Calculated properties

NbNi5Mo6 (Immm) | HSE06 hybrid DFT (remark: doubtful: it includes the strain energy of another functional's geometry) | ΔH$_{f}$: 0.35 eV/atom
WNi$_{3}$AlGa (P4mm) | MS-PBEl | ΔH$_{f}$: -0.34 eV/atom